Simulation summary

Calculations on TiPt3Sb5 in C2/m with r²SCAN+rVV10 yield a D_calc of 10.36 g cm⁻³, an energy above the convex hull of competing phases of 190 meV per atom, a cohesive energy per atom of 4.59 eV atom⁻¹ and a total density of states (TDOS) at EF of 0.36 per eV per atom.

Calculations on Ir3SbO8 in Immm with r²SCAN yield a D_calc of 10.44 g cm⁻³, a cohesive energy per atom of 4.95 eV atom⁻¹ and a total density of states (TDOS) at EF of 0.245 per eV per atom.

With r²SCAN, we obtain for Mn2ZnAl3 in Pmma a D_calc of 4.98 g cm⁻³, an energy above the convex hull of competing phases of 86 meV per atom, a cohesive energy per atom of 3.28 eV atom⁻¹ and a total density of states (TDOS) at EF of 0.42 per eV per atom.

Calculations on Hf3Si5 in Cmcm (non-spin-polarized) with r²SCAN yield a D_calc of 8.58 g cm⁻³, a cohesive energy per atom of 5.94 eV atom⁻¹ and a total density of states (TDOS) at EF of 0.198 per eV per atom.